ordered Hg₀.₅Zn₀.₅Se (No. 160), Ga dopant on a Hg site, -1% equibiaxial strain in (0001) ∥ cubic {111}, replacing 1 in every 7 / PW91 / calculated E_LUMO − E_HOMO 0.000 eV